Relaxed structures from a DFT study of an adlayer of cod on Al/Cu-terminated η2-CuAl(001) (axes b < c < a)

They can include metastable forms and reference structures, such as a clean host or a free molecule. Learned potentials proposed many of the starting structures, and made any amorphous part.

A slab (Al72C24Cu66H36), relaxed in rev-vdW-DF2 with the first 96 atoms held:
198
Lattice="12.7364 0 0 -3.9308 11.6078 0 0 0 32.5" pbc="T T F"
Al 2.988 1.012 6
Al 9.356 1.012 6
Cu 0.957 2.48 6.026
Cu 7.325 2.48 6.026
Al 1.677 4.881 6
Al 8.045 4.881 6
Cu -0.354 6.35 6.026
Cu 6.015 6.35 6.026
Al 0.367 8.75 6
Al 6.735 8.75 6
Cu -1.664 10.219 6.026
Cu 4.704 10.219 6.026
Al 0.236 0.08 6.053
Al 6.604 0.08 6.053
Al -1.074 3.949 6.053
Al 5.294 3.949 6.053
Al -2.385 7.819 6.053
Al 3.984 7.819 6.053
Cu 3.058 3.192 7.314
Cu 9.426 3.192 7.314
Cu 1.748 7.061 7.314
Cu 8.116 7.061 7.314
Cu 0.438 10.931 7.314
Cu 6.806 10.931 7.314
Cu 5.284 1.789 7.399
Cu 11.652 1.789 7.399
Cu 3.973 5.659 7.399
Cu 10.341 5.659 7.399
Cu 2.663 9.528 7.399
Cu 9.031 9.528 7.399
Al 0.909 2.464 8.638
Al 7.277 2.464 8.638
Al -0.401 6.334 8.638
Al 5.967 6.334 8.638
Al -1.711 10.203 8.638
Al 4.657 10.203 8.638
Al 3.487 1.181 8.86
Al 9.855 1.181 8.86
Al 2.177 5.05 8.86
Al 8.545 5.05 8.86
Al 0.866 8.919 8.86
Al 7.235 8.919 8.86
Al 4.754 3.767 9.083
Al 11.123 3.767 9.083
Al 3.444 7.636 9.083
Al 9.812 7.636 9.083
Al 2.134 11.505 9.083
Al 8.502 11.505 9.083
Cu 1.69 0.572 10.321
Cu 8.059 0.572 10.321
Cu 0.38 4.442 10.321
Cu 6.748 4.442 10.321
Cu -0.93 8.311 10.321
Cu 5.438 8.311 10.321
Cu 2.605 3.039 10.406
Cu 8.974 3.039 10.406
Cu 1.295 6.908 10.406
Cu 7.663 6.908 10.406
Cu -0.015 10.777 10.406
Cu 6.353 10.777 10.406
Al 3.986 1.35 11.72
Al 10.354 1.35 11.72
Al 0.37 2.282 11.668
Al 6.738 2.282 11.668
Cu 4.707 3.75 11.694
Cu 11.075 3.75 11.694
Al 2.676 5.219 11.72
Al 9.044 5.219 11.72
Al -0.941 6.151 11.668
Al 5.427 6.151 11.668
Cu 3.397 7.62 11.694
Cu 9.765 7.62 11.694
Al 1.366 9.088 11.72
Al 7.734 9.088 11.72
Al -2.251 10.02 11.668
Al 4.117 10.02 11.668
Cu 2.086 11.489 11.694
Cu 8.455 11.489 11.694
Cu 1.75 0.593 12.982
Cu 8.119 0.593 12.982
Cu 0.44 4.462 12.982
Cu 6.808 4.462 12.982
Cu -0.87 8.331 12.982
Cu 5.498 8.331 12.982
Cu 2.666 3.059 13.067
Cu 9.034 3.059 13.067
Cu 1.355 6.928 13.067
Cu 7.723 6.928 13.067
Cu 0.045 10.798 13.067
Cu 6.413 10.798 13.067
Al 4.659 3.734 14.305
Al 11.028 3.734 14.305
Al 3.349 7.604 14.305
Al 9.717 7.604 14.305
Al 2.039 11.473 14.305
Al 8.407 11.473 14.305
Al 0.837 2.456 14.549
Al 5.885 6.311 14.519
Al -1.779 10.202 14.537
Al 7.29 2.438 14.621
Al 4.663 10.233 14.622
Al 9.826 1.174 14.744
Al 8.502 5.073 14.697
Al -0.347 6.313 14.65
Al 0.834 8.939 14.703
Al 7.23 8.878 14.733
Al 3.423 1.168 14.753
Al 2.172 4.992 14.768
Cu 5.415 1.858 16.003
Cu 6.33 4.294 16.023
Cu 10.486 5.721 15.983
Cu -1.339 8.16 16.038
Cu 5.039 8.18 16.034
Cu 2.836 9.541 16.001
Cu 11.806 1.845 16.079
Cu 4.146 5.72 16.132
Cu 9.219 9.557 16.095
Cu 1.223 0.439 16.188
Cu 7.586 0.407 16.181
Cu -0.09 4.303 16.206
Al 10.306 3.503 17.149
Al 1.421 11.222 17.136
Al 7.645 11.204 17.119
Cu 9.645 1.123 17.244
Al 1.538 2.757 17.227
Cu 8.396 5.016 17.152
Cu 1.995 5.22 17.245
Cu 0.776 8.767 17.168
Cu 7.141 8.805 17.217
Cu 3.378 1.127 17.251
Al 6.418 6.475 17.253
Al -1.241 10.312 17.282
Al 7.476 2.57 17.595
Al 4.316 3.599 17.594
Al 9.34 7.419 17.553
Al 3.012 7.535 17.63
Al 4.886 10.235 17.61
Al -0.23 6.456 17.661
C 6.619 2.857 19.419
C 5.185 3.417 19.442
C 10.097 7.125 19.421
C -1.216 6.545 19.453
C 3.642 8.188 19.473
C 4.329 9.558 19.461
H 11.125 4.406 19.625
H 9.387 6.327 19.729
H 7.292 3.666 19.769
H 4.377 7.417 19.774
H 3.601 10.321 19.797
H 6.255 0.772 19.935
H 4.513 2.647 19.876
H 5.74 5.469 19.862
H 6.408 9.048 19.865
H -0.567 7.284 19.962
H 4.012 5.14 20.063
H 8.921 8.842 20.072
H 1.676 8.873 20.093
H 7.911 1.315 20.24
C 5.019 4.715 20.247
H -0.026 4.903 20.235
C -1.09 5.208 20.193
H 1.875 7.121 20.167
H -2.066 9.082 20.159
C 6.85 1.63 20.308
C 9.87 8.337 20.338
C 5.601 9.66 20.321
H 5.97 10.705 20.302
C 2.396 8.078 20.376
C -1.678 5.213 21.631
H 9.961 5.293 21.562
C 6.487 1.85 21.803
C 5.19 4.605 21.784
H 5.294 8.116 21.812
C 5.451 9.207 21.796
H 5.39 1.923 21.889
C 9.799 8.008 21.852
C 2.62 8.125 21.909
H 9.027 7.228 21.982
H 4.484 3.834 22.141
H 11.28 4.242 22.104
H 4.855 5.557 22.229
H 3.357 7.343 22.166
C 7.134 3.086 22.342
C 6.58 4.306 22.281
H 6.402 9.404 22.32
H 6.797 0.959 22.371
C -1.12 6.34 22.442
H 1.673 7.828 22.389
H 9.425 8.902 22.379
C -1.646 7.573 22.493
C 3.054 9.452 22.466
C 4.314 9.91 22.464
H 7.168 5.165 22.626
H 8.159 2.991 22.72
H 2.269 10.078 22.904
H 4.522 10.897 22.892
H -0.167 6.157 22.951
H -1.101 8.342 23.052

A slab (Al72C24Cu66H36), relaxed in rev-vdW-DF2 with the first 96 atoms held:
198
Lattice="12.7364 0 0 -3.9308 11.6078 0 0 0 32.5" pbc="T T F"
Al 2.988 1.012 6
Al 9.356 1.012 6
Cu 0.957 2.48 6.026
Cu 7.325 2.48 6.026
Al 1.677 4.881 6
Al 8.045 4.881 6
Cu -0.354 6.35 6.026
Cu 6.015 6.35 6.026
Al 0.367 8.75 6
Al 6.735 8.75 6
Cu -1.664 10.219 6.026
Cu 4.704 10.219 6.026
Al 0.236 0.08 6.053
Al 6.604 0.08 6.053
Al -1.074 3.949 6.053
Al 5.294 3.949 6.053
Al -2.385 7.819 6.053
Al 3.984 7.819 6.053
Cu 3.058 3.192 7.314
Cu 9.426 3.192 7.314
Cu 1.748 7.061 7.314
Cu 8.116 7.061 7.314
Cu 0.438 10.931 7.314
Cu 6.806 10.931 7.314
Cu 5.284 1.789 7.399
Cu 11.652 1.789 7.399
Cu 3.973 5.659 7.399
Cu 10.341 5.659 7.399
Cu 2.663 9.528 7.399
Cu 9.031 9.528 7.399
Al 0.909 2.464 8.638
Al 7.277 2.464 8.638
Al -0.401 6.334 8.638
Al 5.967 6.334 8.638
Al -1.711 10.203 8.638
Al 4.657 10.203 8.638
Al 3.487 1.181 8.86
Al 9.855 1.181 8.86
Al 2.177 5.05 8.86
Al 8.545 5.05 8.86
Al 0.866 8.919 8.86
Al 7.235 8.919 8.86
Al 4.754 3.767 9.083
Al 11.123 3.767 9.083
Al 3.444 7.636 9.083
Al 9.812 7.636 9.083
Al 2.134 11.505 9.083
Al 8.502 11.505 9.083
Cu 1.69 0.572 10.321
Cu 8.059 0.572 10.321
Cu 0.38 4.442 10.321
Cu 6.748 4.442 10.321
Cu -0.93 8.311 10.321
Cu 5.438 8.311 10.321
Cu 2.605 3.039 10.406
Cu 8.974 3.039 10.406
Cu 1.295 6.908 10.406
Cu 7.663 6.908 10.406
Cu -0.015 10.777 10.406
Cu 6.353 10.777 10.406
Al 3.986 1.35 11.72
Al 10.354 1.35 11.72
Al 0.37 2.282 11.668
Al 6.738 2.282 11.668
Cu 4.707 3.75 11.694
Cu 11.075 3.75 11.694
Al 2.676 5.219 11.72
Al 9.044 5.219 11.72
Al -0.941 6.151 11.668
Al 5.427 6.151 11.668
Cu 3.397 7.62 11.694
Cu 9.765 7.62 11.694
Al 1.366 9.088 11.72
Al 7.734 9.088 11.72
Al -2.251 10.02 11.668
Al 4.117 10.02 11.668
Cu 2.086 11.489 11.694
Cu 8.455 11.489 11.694
Cu 1.75 0.593 12.982
Cu 8.119 0.593 12.982
Cu 0.44 4.462 12.982
Cu 6.808 4.462 12.982
Cu -0.87 8.331 12.982
Cu 5.498 8.331 12.982
Cu 2.666 3.059 13.067
Cu 9.034 3.059 13.067
Cu 1.355 6.928 13.067
Cu 7.723 6.928 13.067
Cu 0.045 10.798 13.067
Cu 6.413 10.798 13.067
Al 4.659 3.734 14.305
Al 11.028 3.734 14.305
Al 3.349 7.604 14.305
Al 9.717 7.604 14.305
Al 2.039 11.473 14.305
Al 8.407 11.473 14.305
Al 0.833 2.466 14.536
Al -0.467 6.306 14.542
Al 5.882 6.315 14.516
Al 7.302 2.438 14.62
Al -1.685 10.181 14.624
Al 3.456 1.205 14.702
Al 9.842 1.176 14.749
Al 8.508 5.076 14.729
Al 0.838 8.851 14.726
Al 7.21 8.877 14.717
Al 4.682 10.252 14.662
Al 2.138 5.033 14.774
Cu 1.299 0.439 16.017
Cu 5.437 1.869 15.992
Cu 6.339 4.307 16.025
Cu 2.806 9.548 15.988
Cu 9.168 9.623 16
Cu 11.844 1.787 16.113
Cu 4.144 5.716 16.111
Cu 10.514 5.691 16.089
Cu 5.003 8.184 16.054
Cu 7.596 0.415 16.204
Cu -0.071 4.277 16.178
Cu -1.403 8.161 16.175
Al 10.23 3.365 17.096
Al 9.025 7.432 17.131
Al 1.397 11.259 17.141
Cu 9.773 0.88 17.232
Cu 3.387 1.14 17.177
Cu 8.386 5.013 17.215
Al 0.169 6.529 17.241
Cu 0.695 8.929 17.201
Cu 7.037 9.017 17.188
Al 1.452 2.628 17.261
Cu 2.11 5.003 17.276
Al 6.379 6.518 17.259
Al 7.481 2.554 17.595
Al 4.325 3.571 17.585
Al 2.935 7.5 17.565
Al -1.465 10.341 17.59
Al 4.778 10.193 17.694
Al 8.082 11.301 17.671
H 0.846 0.812 19.277
C 6.648 2.883 19.425
C 5.206 3.418 19.429
H -2.866 9.357 19.44
C -2.417 10.374 19.395
C -3.542 11.413 19.386
C 3.418 8.112 19.458
C 4.036 9.513 19.486
H 3.509 0.641 19.735
H 7.309 3.714 19.745
H 3.245 10.245 19.736
H 5.696 5.497 19.801
H 4.175 7.375 19.787
H 4.548 2.644 19.87
H 6.323 0.81 20.014
H 3.98 5.118 20.003
H 1.674 6.95 20.036
H 1.391 8.688 19.956
H 6.099 9.137 20.055
C 4.998 4.731 20.203
H 7.965 1.396 20.305
C 2.13 7.929 20.285
H -0.52 9.801 20.275
C 6.899 1.693 20.358
C 5.219 9.685 20.45
H 11.418 0.587 20.45
C -1.361 10.478 20.521
H 5.511 10.752 20.463
C 8.286 11.447 20.619
C 3.161 0.266 20.727
H 7.78 10.474 20.731
H 4.096 0.171 21.315
C 2.338 1.359 21.353
H 2.856 2.326 21.374
H -1.755 10.093 21.477
C 5.163 4.673 21.743
C 6.523 1.963 21.84
C 2.241 7.979 21.829
C 1.112 1.336 21.899
H 5.426 2.026 21.918
H 4.901 8.114 21.909
C 4.997 9.213 21.908
C 0.166 0.172 21.975
H 4.478 3.896 22.125
H 3 7.239 22.138
H 4.798 5.63 22.154
H 1.281 7.623 22.239
H 0.737 2.287 22.294
C 7.144 3.228 22.343
C 6.559 4.43 22.251
H -3.252 10.884 22.349
H 6.837 1.099 22.445
C 2.555 9.324 22.422
H 5.901 9.458 22.492
C 3.785 9.847 22.507
H 7.122 5.314 22.571
H 12.11 0.394 22.708
H 8.17 3.166 22.722
H 1.709 9.899 22.815
H 3.915 10.835 22.962

A slab (Al72C24Cu66H36), relaxed in rev-vdW-DF2 with the first 96 atoms held:
198
Lattice="12.7364 0 0 -3.9308 11.6078 0 0 0 32.5" pbc="T T F"
Al 2.988 1.012 6
Al 9.356 1.012 6
Cu 0.957 2.48 6.026
Cu 7.325 2.48 6.026
Al 1.677 4.881 6
Al 8.045 4.881 6
Cu -0.354 6.35 6.026
Cu 6.015 6.35 6.026
Al 0.367 8.75 6
Al 6.735 8.75 6
Cu -1.664 10.219 6.026
Cu 4.704 10.219 6.026
Al 0.236 0.08 6.053
Al 6.604 0.08 6.053
Al -1.074 3.949 6.053
Al 5.294 3.949 6.053
Al -2.385 7.819 6.053
Al 3.984 7.819 6.053
Cu 3.058 3.192 7.314
Cu 9.426 3.192 7.314
Cu 1.748 7.061 7.314
Cu 8.116 7.061 7.314
Cu 0.438 10.931 7.314
Cu 6.806 10.931 7.314
Cu 5.284 1.789 7.399
Cu 11.652 1.789 7.399
Cu 3.973 5.659 7.399
Cu 10.341 5.659 7.399
Cu 2.663 9.528 7.399
Cu 9.031 9.528 7.399
Al 0.909 2.464 8.638
Al 7.277 2.464 8.638
Al -0.401 6.334 8.638
Al 5.967 6.334 8.638
Al -1.711 10.203 8.638
Al 4.657 10.203 8.638
Al 3.487 1.181 8.86
Al 9.855 1.181 8.86
Al 2.177 5.05 8.86
Al 8.545 5.05 8.86
Al 0.866 8.919 8.86
Al 7.235 8.919 8.86
Al 4.754 3.767 9.083
Al 11.123 3.767 9.083
Al 3.444 7.636 9.083
Al 9.812 7.636 9.083
Al 2.134 11.505 9.083
Al 8.502 11.505 9.083
Cu 1.69 0.572 10.321
Cu 8.059 0.572 10.321
Cu 0.38 4.442 10.321
Cu 6.748 4.442 10.321
Cu -0.93 8.311 10.321
Cu 5.438 8.311 10.321
Cu 2.605 3.039 10.406
Cu 8.974 3.039 10.406
Cu 1.295 6.908 10.406
Cu 7.663 6.908 10.406
Cu -0.015 10.777 10.406
Cu 6.353 10.777 10.406
Al 3.986 1.35 11.72
Al 10.354 1.35 11.72
Al 0.37 2.282 11.668
Al 6.738 2.282 11.668
Cu 4.707 3.75 11.694
Cu 11.075 3.75 11.694
Al 2.676 5.219 11.72
Al 9.044 5.219 11.72
Al -0.941 6.151 11.668
Al 5.427 6.151 11.668
Cu 3.397 7.62 11.694
Cu 9.765 7.62 11.694
Al 1.366 9.088 11.72
Al 7.734 9.088 11.72
Al -2.251 10.02 11.668
Al 4.117 10.02 11.668
Cu 2.086 11.489 11.694
Cu 8.455 11.489 11.694
Cu 1.75 0.593 12.982
Cu 8.119 0.593 12.982
Cu 0.44 4.462 12.982
Cu 6.808 4.462 12.982
Cu -0.87 8.331 12.982
Cu 5.498 8.331 12.982
Cu 2.666 3.059 13.067
Cu 9.034 3.059 13.067
Cu 1.355 6.928 13.067
Cu 7.723 6.928 13.067
Cu 0.045 10.798 13.067
Cu 6.413 10.798 13.067
Al 4.659 3.734 14.305
Al 11.028 3.734 14.305
Al 3.349 7.604 14.305
Al 9.717 7.604 14.305
Al 2.039 11.473 14.305
Al 8.407 11.473 14.305
Al -1.783 10.193 14.518
Al 4.593 10.171 14.52
Al 0.847 2.452 14.56
Al 7.269 2.499 14.627
Al -0.374 6.32 14.64
Al 3.432 1.149 14.749
Al 9.836 1.143 14.733
Al 2.15 4.996 14.72
Al 8.51 5.04 14.726
Al 6.005 6.308 14.651
Al 0.855 8.946 14.723
Al 7.208 8.937 14.733
Cu 7.645 0.432 16.029
Cu 5.427 1.818 16.006
Cu 10.465 5.742 16.002
Cu 4.094 5.752 16.002
Cu -1.312 8.179 16.021
Cu 11.804 1.852 16.091
Cu 5.036 8.149 16.051
Cu 9.234 9.533 16.083
Cu 2.857 9.589 16.099
Cu 1.237 0.409 16.174
Cu -0.142 4.309 16.205
Cu 6.267 4.277 16.206
Al 10.187 3.526 17.107
Al 3.995 3.569 17.128
Al 7.745 11.184 17.133
Cu 9.695 1.103 17.224
Cu 3.356 1.171 17.243
Cu 1.959 5.132 17.18
Cu 8.302 5.137 17.21
Cu 7.162 8.721 17.206
Cu 0.831 8.809 17.199
Al -1.08 10.36 17.198
Al 1.344 2.669 17.308
Al 5.092 10.297 17.273
Al 7.477 2.485 17.624
Al -0.176 6.506 17.632
Al 9.359 7.429 17.613
Al 2.973 7.471 17.603
Al 1.676 11.354 17.567
Al 6.122 6.425 17.682
C 6.14 0.421 19.426
H -1.614 5.497 19.441
C -1.198 6.525 19.395
C -2.353 7.53 19.378
H -1.928 8.558 19.355
C 6.852 1.783 19.452
C 5.163 6.526 19.483
C 3.767 7.168 19.459
H 4.631 4.42 19.629
H 4.057 0.968 19.781
H 6.13 2.564 19.758
H 3.03 6.398 19.774
H 2.916 11.263 19.794
H 8.661 5.487 20.021
H 5.85 7.223 20.005
H 8.777 1.022 20.101
H 2.66 8.919 20.14
H 8.656 2.78 20.166
H 6.254 4.801 20.227
C 5.214 5.176 20.204
H 8.447 8.018 20.244
H 4.417 9.101 20.204
H 0.532 10.921 20.249
C 4.848 0.352 20.261
C 8.09 1.849 20.369
H 0.599 5.89 20.421
H 0.372 7.647 20.401
C 3.596 8.379 20.386
C -0.167 6.686 20.52
C 9.361 7.465 20.542
C 8.934 6.053 20.943
H 9.729 8.001 21.434
H 7.984 6.12 21.506
C 4.643 5.191 21.65
H 3.55 5.328 21.594
C 4.971 0.821 21.733
H 5.162 1.906 21.739
C 9.874 5.201 21.751
C 7.831 1.815 21.898
C 3.531 8.038 21.898
H 9.436 4.235 22.029
C -0.741 6.632 21.959
H 2.724 7.294 22.029
H 7.117 2.625 22.137
H 4.819 4.203 22.108
H 4.002 0.66 22.234
C -1.618 5.433 22.201
H -1.28 7.568 22.163
C 6.069 0.093 22.439
H 8.776 2.08 22.4
H 3.207 8.945 22.432
C 7.343 0.508 22.459
C 5.26 6.277 22.474
C 4.801 7.536 22.53
H 0.104 6.61 22.667
H -1.16 4.626 22.784
H 1.886 10.73 22.879
H 4.167 11.472 22.922
H 6.192 6.036 22.997
H 5.381 8.271 23.1

A slab (Al72C32Cu66H48), relaxed in rev-vdW-DF2 with the first 96 atoms held:
218
Lattice="12.7364 0 0 -3.9308 11.6078 0 0 0 32.5" pbc="T T F"
Al 2.988 1.012 6
Al 9.356 1.012 6
Cu 0.957 2.48 6.026
Cu 7.325 2.48 6.026
Al 1.677 4.881 6
Al 8.045 4.881 6
Cu -0.354 6.35 6.026
Cu 6.015 6.35 6.026
Al 0.367 8.75 6
Al 6.735 8.75 6
Cu -1.664 10.219 6.026
Cu 4.704 10.219 6.026
Al 0.236 0.08 6.053
Al 6.604 0.08 6.053
Al -1.074 3.949 6.053
Al 5.294 3.949 6.053
Al -2.385 7.819 6.053
Al 3.984 7.819 6.053
Cu 3.058 3.192 7.314
Cu 9.426 3.192 7.314
Cu 1.748 7.061 7.314
Cu 8.116 7.061 7.314
Cu 0.438 10.931 7.314
Cu 6.806 10.931 7.314
Cu 5.284 1.789 7.399
Cu 11.652 1.789 7.399
Cu 3.973 5.659 7.399
Cu 10.341 5.659 7.399
Cu 2.663 9.528 7.399
Cu 9.031 9.528 7.399
Al 0.909 2.464 8.638
Al 7.277 2.464 8.638
Al -0.401 6.334 8.638
Al 5.967 6.334 8.638
Al -1.711 10.203 8.638
Al 4.657 10.203 8.638
Al 3.487 1.181 8.86
Al 9.855 1.181 8.86
Al 2.177 5.05 8.86
Al 8.545 5.05 8.86
Al 0.866 8.919 8.86
Al 7.235 8.919 8.86
Al 4.754 3.767 9.083
Al 11.123 3.767 9.083
Al 3.444 7.636 9.083
Al 9.812 7.636 9.083
Al 2.134 11.505 9.083
Al 8.502 11.505 9.083
Cu 1.69 0.572 10.321
Cu 8.059 0.572 10.321
Cu 0.38 4.442 10.321
Cu 6.748 4.442 10.321
Cu -0.93 8.311 10.321
Cu 5.438 8.311 10.321
Cu 2.605 3.039 10.406
Cu 8.974 3.039 10.406
Cu 1.295 6.908 10.406
Cu 7.663 6.908 10.406
Cu -0.015 10.777 10.406
Cu 6.353 10.777 10.406
Al 3.986 1.35 11.72
Al 10.354 1.35 11.72
Al 0.37 2.282 11.668
Al 6.738 2.282 11.668
Cu 4.707 3.75 11.694
Cu 11.075 3.75 11.694
Al 2.676 5.219 11.72
Al 9.044 5.219 11.72
Al -0.941 6.151 11.668
Al 5.427 6.151 11.668
Cu 3.397 7.62 11.694
Cu 9.765 7.62 11.694
Al 1.366 9.088 11.72
Al 7.734 9.088 11.72
Al -2.251 10.02 11.668
Al 4.117 10.02 11.668
Cu 2.086 11.489 11.694
Cu 8.455 11.489 11.694
Cu 1.75 0.593 12.982
Cu 8.119 0.593 12.982
Cu 0.44 4.462 12.982
Cu 6.808 4.462 12.982
Cu -0.87 8.331 12.982
Cu 5.498 8.331 12.982
Cu 2.666 3.059 13.067
Cu 9.034 3.059 13.067
Cu 1.355 6.928 13.067
Cu 7.723 6.928 13.067
Cu 0.045 10.798 13.067
Cu 6.413 10.798 13.067
Al 4.659 3.734 14.305
Al 11.028 3.734 14.305
Al 3.349 7.604 14.305
Al 9.717 7.604 14.305
Al 2.039 11.473 14.305
Al 8.407 11.473 14.305
Al 0.825 2.475 14.521
Al 5.875 6.32 14.51
Al 7.31 2.44 14.628
Al -1.715 10.186 14.604
Al 3.458 1.203 14.703
Al 9.841 1.17 14.743
Al 8.502 5.084 14.69
Al -0.369 6.34 14.651
Al 0.843 8.903 14.701
Al 7.221 8.878 14.733
Al 4.683 10.247 14.657
Al 2.168 5.003 14.76
Cu 1.304 0.462 15.991
Cu 5.446 1.86 15.996
Cu 6.331 4.315 16.009
Cu 10.486 5.705 15.982
Cu 2.82 9.543 15.992
Cu 9.197 9.567 16.042
Cu 11.846 1.789 16.089
Cu 4.146 5.729 16.127
Cu -1.384 8.17 16.111
Cu 5.038 8.186 16.055
Cu 7.586 0.403 16.217
Cu -0.083 4.304 16.158
Al 10.281 3.4 17.086
Cu 8.412 4.979 17.138
Al 1.344 11.202 17.11
Cu 9.758 0.931 17.226
Cu 3.39 1.176 17.174
Al 1.493 2.718 17.214
Cu 1.997 5.176 17.231
Al 6.501 6.541 17.211
Cu 0.716 8.806 17.166
Cu 7.128 8.949 17.224
Al -1.44 10.348 17.537
Al 7.5 2.57 17.589
Al 4.324 3.599 17.572
Al 9.34 7.415 17.619
Al 2.942 7.518 17.586
Al 8.068 11.3 17.625
Al -0.235 6.464 17.66
Al 4.852 10.199 17.674
H -1.321 4.06 19.071
H 0.808 0.965 19.151
C -2.387 10.544 19.335
C -3.535 11.552 19.308
C 6.67 2.964 19.42
C 5.213 3.45 19.419
H 9.375 5.756 19.391
C -1.253 6.217 19.435
C 10.013 6.67 19.441
H -2.832 9.537 19.422
C 3.482 8.143 19.461
C 4.099 9.54 19.477
H 3.469 0.86 19.577
H 7.31 3.822 19.714
H 3.309 10.279 19.71
H 4.584 2.644 19.838
H 4.242 7.404 19.778
C -0.996 4.768 19.875
H 5.638 5.531 19.862
H 6.458 0.875 20.01
H 0.096 4.597 19.959
H 3.924 5.113 19.966
H 1.444 8.696 19.957
H 6.166 9.178 20.048
H -0.686 6.897 20.102
H 1.758 6.963 20.057
C 4.939 4.741 20.21
H -0.465 10.038 20.212
H 8.055 1.56 20.33
C 2.197 7.954 20.295
H 11.418 0.712 20.369
C 6.972 1.791 20.365
C 5.282 9.725 20.439
C -1.323 10.701 20.443
H 5.566 10.794 20.446
H 8.591 7.959 20.468
C 3.159 0.51 20.594
C 8.306 11.596 20.551
C 9.565 7.472 20.675
H 7.824 10.614 20.695
H -2.453 8.286 20.86
H 9.96 4.274 21.011
H 4.111 0.463 21.157
C 2.318 1.594 21.207
H 2.81 2.575 21.196
C 11.051 4.292 21.174
H 11.362 3.251 21.365
H -1.695 10.341 21.418
C 1.106 1.552 21.782
C 6.553 2.027 21.84
C 5.021 4.647 21.756
H 8.781 5.786 21.774
C 2.302 8.021 21.838
C 0.185 0.371 21.895
H 5.452 2.02 21.895
H 4.965 8.16 21.906
C 5.06 9.259 21.899
C 9.398 6.672 21.991
H 4.365 3.821 22.081
H 0.724 2.501 22.174
H 4.578 5.568 22.172
H 3.061 7.285 22.158
H 1.34 7.668 22.248
C 6.4 4.475 22.327
C -1.339 5.181 22.324
H -3.213 11.103 22.291
H 6.906 1.174 22.441
C 7.073 3.316 22.391
C 2.616 9.373 22.415
H 5.963 9.508 22.483
C 3.847 9.898 22.492
H 12.129 0.597 22.626
H 6.874 5.378 22.721
C -2.053 6.266 22.655
H 8.815 7.296 22.69
H 8.082 3.313 22.818
H 1.77 9.953 22.801
H -0.402 4.974 22.855
H 3.976 10.891 22.934
H -1.685 6.914 23.458
